Calculated properties

V6BiSb3 (space group R3m) by LDA (remark: doubtful: the cell and its end members may not have kept one structure) => formation energy referenced to the R-3m phases of V3Sb2 and V3Bi2 16.31 meV atom⁻¹